Calculated properties

Crystal & Space group & Functional & Result \\
\hline
Sr2IrGaN & P4/mmm & DFT-PBEsol & C$_{33}$ 353.8 GPa; C$_{44}$ 34.41 GPa; Drude plasma energy ħω_p averaged over directions 5.217 eV; basal-plane Drude plasma energy ħω_p 4.812 eV; intraband plasma frequency ω$_p$ (E ∥ c) 5.945 eV; direction-averaged ρλ 11.68 10⁻¹⁶ Ω m² \\
trigonal Sr$_2$TeCl$_2$ & #164 & DFT-PBEsol & C$_{33}$ 50.09 GPa; C$_{44}$ 25.09 GPa; ν$_H$ 0.297; v$_L$ (polycrystal) 3.859 km s⁻¹; v$_t$ (polycrystal) 2.073 km s⁻¹; Debye temperature from elastic constants 219.3 K \\
Ta4RuCo & I422 & DFT-r2SCAN & C$_{33}$ 369.3 GPa; C$_{44}$ 58.86 GPa; ν$_H$ 0.371; v$_L$ (polycrystal) 4.616 km s⁻¹; v$_t$ (polycrystal) 2.089 km s⁻¹; Debye temperature from elastic constants 277.1 K \\
trigonal BaScPd$_2$Ga$_2$ & #164 & DFT-PBEsol & C$_{33}$ 81.72 GPa; C$_{44}$ 8.43 GPa; Drude plasma energy ħω_p averaged over directions 3.856 eV; basal-plane Drude plasma energy ħω_p 4.271 eV; direction-averaged ρλ 14.49 10⁻¹⁶ Ω m²; resistivity–mean free path product in the basal plane 12.48 10⁻¹⁶ Ω m² \\
trigonal NbMo$_3$S$_2$Se$_6$ & #156 & rVV10 & C$_{33}$ 57.36 GPa; C$_{44}$ 11.59 GPa; ν$_H$ 0.263 \\
MgCd2WN4 & I-42m & DFT-PBEsol & C$_{33}$ 179.5 GPa; C$_{44}$ 52.90 GPa; ν$_H$ 0.344; v$_L$ (polycrystal) 5.168 km s⁻¹; v$_t$ (polycrystal) 2.522 km s⁻¹; Debye temperature from elastic constants 347.0 K \\
CaRh2P2 & I4/mmm & DFT-PBEsol & C$_{33}$ 260.3 GPa; C$_{44}$ 79.91 GPa; ν$_H$ 0.275; v$_L$ (polycrystal) 6.212 km s⁻¹; v$_t$ (polycrystal) 3.461 km s⁻¹; Debye temperature from elastic constants 462.2 K \\
hexagonal SrZn$_2$Ga$_3$ & #191 & DFT-PBEsol & C$_{33}$ 123.4 GPa; C$_{44}$ 18.52 GPa; Drude plasma energy ħω_p averaged over directions 7.270 eV; basal-plane Drude plasma energy ħω_p 7.193 eV; intraband plasma frequency ω$_p$ (E ∥ c) 7.423 eV; direction-averaged ρλ 10.17 10⁻¹⁶ Ω m² \\
trigonal InGaAlN$_3$ & #156 & DFT-PBEsol & C$_{33}$ 360.4 GPa; C$_{44}$ 66.85 GPa; ν$_H$ 0.289; empirical-model Hv 12.44 GPa; v$_L$ (polycrystal) 7.002 km s⁻¹; v$_t$ (polycrystal) 3.811 km s⁻¹ \\
rhombohedral Pb$_2$LaTaO$_6$ & #148 & DFT-PBEsol & C$_{33}$ 138.5 GPa; C$_{44}$ 48.43 GPa; ν$_H$ 0.327; v$_L$ (polycrystal) 4.185 km s⁻¹; v$_t$ (polycrystal) 2.120 km s⁻¹; Debye temperature from elastic constants 285.0 K \\
tetragonal LaIrAl$_5$ & #123 & DFT-PBEsol & C$_{33}$ 197.6 GPa; C$_{44}$ 67.52 GPa; ν$_H$ 0.218; v$_L$ (polycrystal) 5.697 km s⁻¹; v$_t$ (polycrystal) 3.420 km s⁻¹; Debye temperature from elastic constants 421.8 K \\
rhombohedral LaHCl$_2$ & #160 & rVV10 & C$_{33}$ 27.87 GPa; C$_{44}$ 8.92 GPa; ν$_H$ 0.250 \\